First-principles data

CdGaIrRh in F4̄3m, No. 216 by HSE06 hybrid DFT -> formation enthalpy -0.4 eV per atom